Computed values

HSE predicts that ZnPt2In in Pmm2 (+1% biaxial strain in the (010) plane) (remark: without LO-TO splitting) has a highest zone-center phonon frequency of 190 cm-1.